First-principles data

[PBEsol] Zr4CuC2N (space group R-3m), (11-20) surface, 4.9 Å film: surface energy γ = 2.64 J m-2
[PET-OMat-S (machine-learned potential)] VSn2(11-20) surface (space group P6_422, no. 181), film 11.3 angstroms in thickness: surface energy γ = 0.62 J m-2
[r²SCAN] Ga2AlAsTe3 (space group Cm), (010) surface, 4.1 Å film: surface energy γ = 0.32 J m-2
[HSE06] Ba2In6Sn(11-20) surface (space group P-3m1, no. 164), film 13.5 angstroms in thickness (remark: doubtful: it includes the strain energy of another functional's geometry): surface energy γ = 0.49 J m-2
[r²SCAN] La2AgGa2(100) surface (space group P4/mbm, no. 127), film 7.1 angstroms in thickness: surface energy γ = 1.03 J m-2
[HSE06] Sc6FeSe2(10-10) surface (space group P-62m, no. 189), film 12.7 angstroms in thickness (remark: doubtful: it includes the strain energy of another functional's geometry): surface energy γ = 0.52 J m-2
[mBEEF] L10 FeNi (space group P4/mmm), (110) surface, 8.7 Å film (remark: doubtful: it includes the strain energy of another functional's geometry): surface energy γ = 2.36 J m-2
[PBEsol] Ti6CoCu5(001) surface (space group C2/m, no. 12), film 12.6 angstroms in thickness: surface energy γ = 1.96 J m-2
[HSE06] TiMo3(110) surface (space group Fm-3m, no. 225), film 4.4 angstroms in thickness (remark: doubtful: it includes the strain energy of another functional's geometry): surface energy γ = 2.83 J m-2
[HSE12s] ordered InAs0.4Sb0.6(100) surface (space group C2/m, no. 12), film 11.9 angstroms in thickness (remark: doubtful: it includes the strain energy of another functional's geometry): surface energy γ = 0.42 J m-2
[PBEsol] V4N3(100) surface (space group I4/mmm, no. 139), film 8.1 angstroms in thickness: surface energy γ = 1.53 J m-2
[MACE-MPA-0 (machine-learned potential)] Rh2CoCu2Al5 (space group Amm2), (010) surface, 4.2 Å film: surface energy γ = 1.53 J m-2
[mBEEF] Co3Ni(100) surface (space group Pmmn, no. 59), film 4.0 angstroms in thickness (remark: doubtful: it includes the strain energy of another functional's geometry): surface energy γ = 2.07 J m-2
[r²SCAN] TiIr2RhAl4(11-20) surface (space group R-3m, no. 166), film 10.7 angstroms in thickness (remark: not the ground state): surface energy γ = 1.73 J m-2
[r2SCAN+D3(BJ)-ATM] YAlCO(11-20) surface (space group R-3m, no. 166), film 8.6 angstroms in thickness: surface energy γ = 2.05 J m-2
[WC] PoSe3(001) surface (space group Im-3m, no. 229), film 11.7 angstroms in thickness (remark: doubtful: it includes the strain energy of another functional's geometry): surface energy γ = 0.23 J m-2